HSE06 predicts that the (0 0 1) surface of AlSiO₃(OH) phase Egg (O-terminated, with SiH beneath, from the bulk band edges) has a valence band maximum below the vacuum level of 7.93 eV. HSE06 gives the (001) surface of LuAlO3 (Pnma) (ending in O over 2 O and Lu, from the bulk band edges) a valence band maximum below the vacuum level of 7.10 eV. r2SCAN+rVV10 with HSE06 band edges predicts that the Vac_H defect in monoclinic NaBr·2H₂O (P2₁/c, No. 14) (4e site at (0.37, 0.51, 0.24), most favorable growth conditions for the defect) has a formation energy at the VBM for charge state +1 of 0.62 eV, a formation energy at the VBM for charge state 0 of 1.97 eV and a formation energy at the VBM for charge state -1 of 4.01 eV. HSE06 predicts that the (1 0 0) surface of half-Heusler ScNiBi (terminated by a half-occupied layer of Ni, with ScBi beneath, from the bulk band edges) has an EA of 3.39 eV. r2SCAN predicts that the (10-10) surface of trigonal BaSrGa₂Si₂ (P-3m1, No. 164) (terminated by Ga (out of GaSi), with Si (out of GaSi) and BaSr beneath) has a vacuum work function of 3.79 eV. r2SCAN predicts that the (1 0 1) surface of orthorhombic Mg₂Ir₂Ge (Immm, No. 71) (Ge-terminated, with Mg beneath) has a vacuum work function of 4.26 eV. r2SCAN predicts that the (0 0 1) surface of monoclinic Pt₄B₃ (C2/c, No. 15) (terminated by a half-occupied layer of B, with Pt beneath) has a scalar surface stress ½ Tr f (positive if tensile) of -0.1 N/m. HSE06 gives Hᵢ–N_O in hexagonal La₂O₃ (P-3m1, No. 164) (remark: shallow levels aren't counted) a minimum stable defect charge q of -2 e. r2SCAN predicts that the (1 0 0) surface of L21 TbAg₂In (terminated by a half-occupied layer of Ag, with TbIn beneath) has an outward relaxation of surface Ag atoms relative to the slab center of -0.22 Å. r2SCAN predicts that the (2 0 1) surface of tetragonal Pr₂Ni₂Cd (P4/mbm, No. 127) (Ni-terminated, with Pr beneath) has an E_surf of 1.00 J m⁻². r2SCAN with HSE06 band edges predicts that Be vacancy in Be2TeSe (I-42d) (in the growth that favours it most) (remark: further charges may be stable) has a midgap formation energy of 1.01 eV. HSE06 gives Be on C's site next to S on C's site in C (Fd-3m) a (0/-) level relative to the valence band maximum of 5.02 eV and a (0/-) level's depth below the conduction band minimum of 0.28 eV. r2SCAN+U gives the (100) surface of Sr3Ti2VO9 (C2/m) (ending in half a plane of O over SrTi, from the bulk band edges) a valence band maximum below the vacuum level of 5.46 eV. HSE06 gives the (1 0 1) surface of triclinic C₁₀H₄O₄Pb (P-1, No. 2) (O-terminated, with O and C beneath, from the bulk band edges) an EA of 3.50 eV. HSE06 gives the (0 0 1) surface of monoclinic C₆H₈Cl₂O₄Pb₂ (P2₁/c, No. 14) (terminated by Cl (out of HOCl), with PbH (out of PbHCO), a half-occupied layer of H, HCl (out of HOCl), O (out of HOCl), a half-occupied layer of H, CO (out of PbHCO), C, C, C, C, PbHCO, 2 H, HOCl, HO (out of HOCl) and 2 H beneath, from the bulk band edges) an EA of 2.94 eV. r2SCAN+rVV10 gives the (1 0 0) surface of orthorhombic CsSeCN (Pnma, No. 62) (Se-terminated, with C (out of CsC), N, Cs (out of CsC) and Se beneath) an outward relaxation of surface Se atoms relative to the slab center of -0.16 Å. r2SCAN+rVV10 gives the (1 1 2) surface of tetragonal Ag₂HgGeTe₄ (I-4, No. 82) (terminated by 3 Te, with Ag₂HgGe beneath, from the bulk band edges) a valence band maximum below the vacuum level of 5.23 eV. r2SCAN+rVV10 with HSE06 band edges gives the Sb_Zn defect in trigonal CaZn₂Sb₂ (P-3m1, No. 164) (at the allowed chemical potentials that minimize its formation energy) (remark: further charges may be stable) a formation energy at the VBM for charge state +1 of 1.75 eV, a formation energy at the VBM for charge state 0 of 2.02 eV and a formation energy at the VBM for charge state -1 of 2.27 eV. r2SCAN gives the (1 0 0) surface of orthorhombic Ba₃Pt₄In₄ (Immm, No. 71) (Ba₃Pt₄In₄-terminated, with Ba₃Pt₄In₄ beneath) an outward relaxation of surface In atoms relative to the slab center of 0.02 Å. HSE06 on a learned potential's paths gives Al migration by the vacancy mechanism in GaAlP2 (I-42d) (charge: 3, path: the easiest) an activation energy for migration of 1.81 eV. r2SCAN gives the (1 0 1) surface of Ruddlesden–Popper Sr₃Ti₂O₇ (I4/mmm, No. 139) (terminated by a half-occupied layer of O, with TiO, O and Sr beneath) an E_surf of 1.25 J m⁻². r2SCAN with HSE06 band edges gives the N_Se defect in monoclinic Sc₄SeS₅ (C2/m, No. 12) (at the allowed chemical potentials that minimize its formation energy) (remark: further charges may be stable) a formation energy at the VBM for charge state +1 of 3.48 eV, a formation energy at the VBM for charge state 0 of 2.51 eV and a formation energy at the VBM for charge state -1 of 2.62 eV. r2SCAN predicts that the (2 0 -1) surface of monoclinic Mg(NO₃)₃ (Cc, No. 9) (Mg-terminated, with O beneath and, on the other side, O-terminated, with O and N beneath) has an averaged surface energy E_surf of 0.065 J m⁻² and a mean direction-averaged surface stress (tensile positive) of 0.1 N/m. HSE06 gives Ag vacancy in AgPS (Pnma) a (0/-) level relative to the valence band maximum of 0.05 eV and a (0/-) level's depth below the conduction band minimum of 0.84 eV.